Calculated properties

At the binary-encounter-Bethe (BEB) theory on G0W0 levels//ωB97X-D3(BJ) level, gaseous BCl3(NCMe) (name: (acetonitrile)trichloroboron) (remark: not checked against measurements) shows an electron-impact total ionization cross section (TICS) at 100 eV of 18.3 Å², an electron-impact total ionization cross section (TICS) at 200 eV of 14.2 Å², an electron-impact total ionization cross section (TICS) at 500 eV of 8.19 Å² and an electron-impact total ionization cross section (TICS) at 1000 eV of 4.92 Å².
According to binary-encounter-Bethe (BEB) theory on G0W0 levels//ωB97X-D3(BJ), gaseous TiBr4 (name: titanium tetrabromide) (remark: not checked against measurements) has an electron-impact total ionization cross section (TICS) at 100 eV of 18.8 Å², an electron-impact total ionization cross section (TICS) at 200 eV of 14.2 Å², an electron-impact total ionization cross section (TICS) at 500 eV of 8.04 Å² and an electron-impact total ionization cross section (TICS) at 1000 eV of 4.80 Å².
At the binary-encounter-Bethe (BEB) theory on G0W0 levels//ωB97X-D3(BJ) level, gaseous Si(CF3)2 (name: bis(trifluoromethyl)silicon) (remark: not checked against measurements) shows an electron-impact total ionization cross section (TICS) at 100 eV of 12.8 Å², an electron-impact total ionization cross section (TICS) at 200 eV of 11.5 Å², an electron-impact total ionization cross section (TICS) at 500 eV of 7.55 Å² and an electron-impact total ionization cross section (TICS) at 1000 eV of 4.79 Å².
According to binary-encounter-Bethe (BEB) theory on G0W0 levels//ωB97X-D3(BJ), gaseous Mg(vinyl)Cl (name: chloro(vinyl)magnesium) (remark: not checked against measurements) has an electron-impact total ionization cross section (TICS) at 100 eV of 11.0 Å², an electron-impact total ionization cross section (TICS) at 200 eV of 8.34 Å², an electron-impact total ionization cross section (TICS) at 500 eV of 4.72 Å² and an electron-impact total ionization cross section (TICS) at 1000 eV of 2.81 Å².